Simulation summary

compound, symmetry, method, λ with SOC
rock-salt PaAs, -, "linear response in PBEsol, with spin-orbit coupling", 0.080
InPb, R-3m, "linear response in PBEsol, with spin-orbit coupling", 1.42
rock-salt mercury polonide, -, "linear response in PBEsol, with spin-orbit coupling", 1.09
ThPo, Pm-3m, "linear response in PBEsol, with spin-orbit coupling", 0.12
Th2Pb, I4/mcm, "linear response in PBEsol, with spin-orbit coupling", 0.34